| Crystal | Method | Remark | Result |
|---|---|---|---|
| P42/m PdS(001) on P42/mnm MgTa2O6(100) | r²SCAN+rVV10 with HSE06 band edges | - | valence offset (film less substrate) 3.43 eV; conduction offset (film less substrate) -0.132 eV |
| Al$_{x}$Ga$_{1-x}$N (x = 0.125)–AlN heterointerface (substrate: GaN(0001)) | HSE06 + spin-orbit coupling | this method failed a lab check: barrier for holes | hole barrier from the first layer into the second 0.400 eV |
| amorphous Si0.6Ba0.4O1.6 on GaN | r²SCAN with hybrid band edges | a learned potential made the glass; this method failed a lab check: barrier for electrons | electron barrier 2.47 eV |
| fcc Au(100)/monoclinic Y$_{2}$SiO$_{5}$(10$\bar{1}$) junction | r²SCAN+rVV10 | - | shortest distance across 2.28 Å; interface dipole 0.263 eV |
| cubic ScN(100) on top of orthorhombic InGaN$_{2}$(010) [wurtzite (10-10)] | r²SCAN+rVV10 with HSE06 band edges | - | valence offset (film less substrate) 0.653 eV; conduction offset (film less substrate) -0.0181 eV |
| P63/mmc PdTe(10-10) on Fm-3m Pt(100) | r²SCAN+rVV10 | - | work of separation 2.66 J/m²; shortest distance across 2.53 Å; contact potential -0.886 eV |
| rhombohedral IrF$_{3}$(01$\bar{1}$2)/rhombohedral RhF$_{3}$(01$\bar{1}$2) junction | r²SCAN+rVV10 | - | work of separation 2.56 J/m²; shortest distance across 1.99 Å; interface dipole -0.160 eV |
| monoclinic Nb$_{2}$O$_{5}$(100) on top of trigonal MgI$_{2}$(0001) | r²SCAN+rVV10 with HSE06 band edges | - | valence offset (film less substrate) -1.88 eV; conduction offset (film less substrate) -1.92 eV |
| 4H-SiC–amorphous BaO interface | DFT-r2SCAN | a learned potential made the glass | insulator density 5.06 g/cm³; insulator's optical permittivity 3.62 |
| fluorite-type NiSi$_{2}$(111)/hexagonal Tb(0001) junction, lattice match 3 | r²SCAN+rVV10 | - | work of separation 3.92 J/m²; shortest distance across 2.83 Å; contact potential 1.06 eV |
| rhombohedral YOF(0001) on top of rhombohedral RbLuS$_{2}$(0001) | r²SCAN+rVV10 with HSE06 band edges | - | valence offset (film less substrate) -5.13 eV; conduction offset (film less substrate) -1.70 eV |
| tetragonal CuAlSe$_{2}$(110) on top of tetragonal CuAlS$_{2}$(101) | r²SCAN+rVV10 with HSE06 band edges | - | valence offset (film less substrate) 0.0314 eV; conduction offset (film less substrate) -0.794 eV |
| Fm-3m NiSi2(111) on P63/mmc Ru(0001) | r²SCAN+rVV10 | - | work of separation 4.11 J/m²; shortest distance across 2.26 Å; contact potential -0.679 eV |
| PtGe contact to AlAs(001) | r²SCAN with HSE06 band edges | this method failed a lab check: a barrier's change between two contacts on one III–V crystal; this method failed a lab check: a barrier's change between two nitrides or other such compounds on Si or Ge | electron barrier 0.848 eV; hole barrier 1.14 eV |
| Fm-3m Mg2Si(110) on Fm-3m NaI(100), fit 3 | r²SCAN+rVV10 with HSE06 band edges | - | valence offset (film less substrate) 2.81 eV; conduction offset (film less substrate) -1.12 eV |
| cubic MgAg(110)/tetragonal MoO$_{2}$(100) junction | r²SCAN+rVV10 | - | shortest distance across 1.92 Å; contact potential -2.17 eV |
| I4/mmm Sr3Ti2O7(001) on Fd-3m Si(100) | r²SCAN+rVV10 with HSE06 band edges | - | valence offset (film less substrate) -3.03 eV; conduction offset (film less substrate) -0.692 eV |
| In$_{x}$Ga$_{1-x}$As (x = 0.6875)–InAs heterointerface (substrate: In$_{0.5}$Al$_{0.5}$As(001)) | HSE06 + spin-orbit coupling | - | electron barrier from the first layer into the second -0.0707 eV; hole barrier from the first layer into the second -0.0911 eV; computed first layer's gap 0.479 eV; computed second layer's gap 0.318 eV |
| A15 Cr$_{3}$Si(100)/orthorhombic Si$_{2}$CN$_{4}$(100) junction | r²SCAN+rVV10 | this method failed a lab check: work of separation | work of separation 2.06 J/m² |
| cubic PbS(110)/orthorhombic GeS(100) junction, lattice match 3 | r²SCAN+rVV10 | - | work of separation 0.402 J/m²; shortest distance across 3.29 Å; interface dipole 0.137 eV |
| trigonal Sb$_{2}$Te(0001)/monoclinic AlGa$_{3}$N$_{4}$(010) [wurtzite (11-20)] junction | r²SCAN+rVV10 | - | shortest distance across 2.29 Å; interface dipole -0.387 eV |
| cubic HfN(100)/rock-salt ErAs(100) junction | r²SCAN+rVV10 | - | work of separation 1.31 J/m²; shortest distance across 2.82 Å; contact potential -1.91 eV |
| two-layer MnSiTe$_{3}$ slab | r²SCAN+rVV10 | - | normal stiffness 41.4 GPa/nm; shear stiffness 6.69 GPa/nm; gap between the layers' outermost nuclei 3.37 Å |
| hcp Os(10$\bar{1}$1)/perovskite YScO$_{3}$(110) junction | r²SCAN+rVV10 | - | shortest distance across 2.01 Å; interface dipole 2.89 eV |
| cubic Ca(111)/TaN(10$\bar{1}$0) (P$\bar{6}$m2) junction, lattice match 2 | r²SCAN+rVV10 | - | work of separation 2.09 J/m²; shortest distance across 2.36 Å; contact potential -2.44 eV |
| I4/mmm In(101) on Pm-3m TmAu(110), fit 4 | r²SCAN+rVV10 | - | work of separation 1.83 J/m²; shortest distance across 2.91 Å; contact potential 0.395 eV |
| hexagonal MnAs(10$\bar{1}$0)/tetragonal Cu$_{2}$HgGeS$_{4}$(001) Schottky contact | r²SCAN+rVV10 with HSE06 band edges | this method failed a lab check: a barrier's change between two metals on one substrate | electron barrier 0.572 eV; hole barrier 0.512 eV |
| Fm-3m CeO2(110) on Pnma SrTa2O6(100) | r²SCAN+rVV10 | - | work of separation 1.32 J/m²; shortest distance across 2.39 Å; interface dipole -0.109 eV |
| cubic PbSe(100) on top of hexagonal MoTe$_{2}$(0001), lattice match 2 | r²SCAN+rVV10 with HSE06 band edges | - | valence offset (film less substrate) 0.487 eV; conduction offset (film less substrate) -0.411 eV |
| Ir$_{3}$Cd/amorphous HfO$_{2}$ interface | r²SCAN with HSE06 band edges | a learned potential made the glass; doubtful | hole barrier 3.64 eV |
| P-3m1 CaMg2As2(0001) on F-43m InP(111)B, fit 2 | r²SCAN+rVV10 | - | work of separation 1.47 J/m²; shortest distance across 2.49 Å; interface dipole -1.20 eV |
| cubic RbCl(100) on top of monoclinic TaON(100), lattice match 2 | r²SCAN+rVV10 with HSE06 band edges | - | valence offset (film less substrate) -0.231 eV; conduction offset (film less substrate) 2.98 eV |